Simulation summary

[r2SCAN meta-GGA] high-pressure clinoenstatite (MgSiO3) (space group C2/c), +1% biaxial strain in the (100) plane: energy at which optical absorption first reaches 10 per micrometre = 7.225 eV, reflectance at 589 nm = 6.107 %, optical constant n at 589 nm = 1.657, imaginary refractive index (589 nm) = 0.000, optical constant n at 193 nm = 1.886, imaginary refractive index (193 nm) = 0.053 [measured: unstrained MgSiO3 (enstatite (orthorhombic)): refractive index = 1.65 (at 589 nm, single value)]
[LAK] sudovikovite (PtSe2), +1.12% shear strain between [1-100] and [11-20]: density of electronic states g(E) within roughly 0.2 eV on either side of the Fermi level = 0.097 states/eV per atom
[mBJ] Li4Si2S5O (space group Cm): harmonic mean of the directional hole effective masses = 0.965 mₑ
[r2SCAN meta-GGA] In4NPBi2 (space group P3m1), at 8 GPa (remark: doubtful): density of electronic states g(E) within roughly 0.2 eV on either side of the Fermi level = 0.387 states/eV per atom
[r2SCAN meta-GGA] barium cadmium indium silicide Ba2Cd4InSi3 (space group P-4m2): ρ = 6.072 g/cm3, nearest-neighbor distance averaged over all atoms = 2.892 Å, a = 4.667 Å, lattice parameter c = 11.59 Å, average distance from the Cd site to its first coordination shell = 2.797 Å
[r2SCAN meta-GGA] yttrium oxide YO2 (space group Fm-3m): E_form = -2.95 eV per atom
[HSE06 hybrid DFT] rubidium chromium vanadium chloride RbCrVCl6 (space group P-31c), +1% biaxial strain in the (0001) plane: largest single-site spin moment (m_max) = 3.005 μB, ΔE vs. the undeformed cell = 0.775 meV/atom, ⟨σ_∥⟩ (tension positive) = 0.501 GPa
[r2SCAN meta-GGA] Sr2CoGe (space group R3m): V/N = 30.8 Å³ per atom